Simulation summary

Compound	System	Method	Remark	Free-electron count per dopant
CdTe:Cl (F-43m, N_Cl = 9.0×10²⁰ cm⁻³, 6.25% of Te sites)	without spin-orbit coupling, r2SCAN+rVV10 cell size and shape kept as before doping, periodically spaced neutral dopants	TASK on r2SCAN geometries	not checked against measurements	1
β-Ga2O3 (C2/m) with substitutional Ta_Ga at a concentration of 1.6×10²¹ cm⁻³ (4.17% of Ga sites)	uncharged dopants in a regular array, each next to 6 oxygen atoms, r2SCAN lattice as before doping, mirror-only site symmetry, SOC ignored	LAK on r2SCAN geometries	not checked against measurements; one dopant per cell can't show mixed charge states	1
GaP:Ge (F-43m, [Ge] = 1.5×10²¹ cm⁻³, 6.25% of the Ga sublattice)	periodic dopants in the neutral charge state, lattice vectors of the r2SCAN-relaxed undoped host, spin-orbit effects omitted	r²SCAN	not checked against measurements; one dopant per cell can't show mixed charge states	1
Ta-doped MgZnO2 (Pmc2₁), 6.25% Ta_Mg, 1.3×10²¹ cm⁻³	ordered alloy, periodic array of neutral dopants, at the undoped r2SCAN lattice, site symmetry 1, no spin-orbit coupling	HSE06 on r2SCAN geometries	not checked against measurements; another form is close in energy, and other methods may prefer it; one dopant per cell can't show mixed charge states	1
Zn2SnO4 (P4122) with Ti on 12.5% of the Zn sites (3.1×10²¹ cm⁻³)	periodic array of neutral dopants, site beside 6 O, at the undoped r2SCAN lattice, no spin-orbit coupling	LAK on r2SCAN geometries	not checked against measurements; one dopant per cell can't show mixed charge states; dopant states pin the Fermi level, so the carrier count is an estimate	0.85
BP:Si (F-43m, [Si] = 2.7×10²¹ cm⁻³, 6.25% of the B sublattice)	periodic dopants in the neutral charge state, lattice vectors of the r2SCAN-relaxed undoped host, spin-orbit effects omitted	LAK on r2SCAN geometries	not checked against measurements	1
GaAlAs2 (P-4m2) with Se on 3.12% of the As sites (6.8×10²⁰ cm⁻³)	ordered alloy, periodic array of neutral dopants, at the undoped r2SCAN lattice, no spin-orbit coupling	r²SCAN	not checked against measurements	1
Zn2SnO4 (P4122) with F on 1.56% of the O sites (7.7×10²⁰ cm⁻³)	periodic array of neutral dopants, site beside 3 Zn and 1 Sn, at the undoped r2SCAN lattice, site symmetry 1, no spin-orbit coupling	LAK on r2SCAN geometries	not checked against measurements; another form is close in energy, and other methods may prefer it	1